Computed values

Task: estimate the Quantum ESPRESSO (PBE, equivalent core) result for the Cl–Si–Si–Cl dimer with CH2 inserted into the dimer bond.
Answer: Si 2p core-level shift of the right atom 0.71 eV

Task: estimate the VASP (PBE, initial state) result for the Si–NH–Si dimer terminated by F (left) and Br (right).
Answer: Si 2p core-level shift of the right atom 0.77 eV

Task: estimate the VASP (PBE, half hole) result for the O-bridged dimer of Cl-terminated Si (left) and OCH3-terminated Si(O) (right).
Answer: Si 2p core-level shift of the right atom 1.92 eV